B-diniobium pentoxide, Sn_Nb defect / DD-RSH-CAM (remark: the carriers may be the host's own; a charge may not be stable; this method missed its lab check) / highest stable charge: 1 e
an O vacancy in amorphous In-Ga-Zn oxide (In:Ga:Zn = 1:1:2), 162-atom sample no. 6 / HSE06 + transition-state theory with r2SCAN prefactors (remark: a learned potential made the glass; not checked against measurements) / activation energy of the defect's diffusivity (charge +2, 100 to 400 °C): 1.06 eV / log10 of the diffusivity's Arrhenius prefactor in cm²/s (charge +2, 100 to 400 °C): -1.6
gas-phase reaction ZrH4 + H2O → ZrH3(OH) + H2 / PBE0-D3(BJ) / magnitude of the transition state's imaginary frequency: 1008 cm-1 / O-H distance in the transition state (breaking bond): 1.160 Å / Zr-H distance in the transition state (breaking bond): 1.983 Å / H-H distance in the transition state (forming bond): 1.115 Å / Zr-O distance in the transition state (forming bond): 2.152 Å
the reaction SiH2F2* → SiH2F* + F* on Ru/Si-terminated CsCl-type RuSi(110) / rev-vdW-DF2 (remark: not checked against measurements) / reaction energy (each species adsorbed separately): 0.75 eV